Compound	Space group	System	expt.	Method	Remark	Result
ScSb2Se2S2Br	C2/m	-	-	r2SCAN+D3(BJ)-ATM	doubtful: it includes the strain energy of another functional's geometry	formation energy from the elements -1.00 eV per atom
hexagonal lanthanum sesquioxide	-	-3% uniaxial strain parallel to [11-20]	unstrained La2O3 (P-3m1): electronic permittivity 4 (refractive index squared), refractive index 2.03 (at 589 nm, only one index listed)	r2SCAN+D3(BJ)-ATM	-	one-third of the trace of the high-frequency dielectric tensor 4.437; directionally averaged long-wavelength refractive index 2.107
Sn₇Se₅Te₂	R-3m	[11-20]–[0001] shear strain: +4.5%	-	r²SCAN	-	mean NN distance 2.985 Å; shortest Sn–neighbor distance in the first coordination shell 2.944 Å; longest Sn–neighbour distance in the first coordination sphere 3.201 Å
SnZrS₃Se	C2/m	-	-	PET-OMAD-S (machine-learned potential)	-	shear modulus (VRH average) 23.80 GPa; VRH-averaged elastic modulus E 59.05 GPa; Voigt-Reuss-Hill Poisson ratio ν_VRH 0.241; longitudinal wave velocity of the polycrystalline aggregate 3.923 km s⁻¹; shear sound speed (polycrystalline) 2.292 km s⁻¹; elastic-constant Debye temperature T_D 264.1 K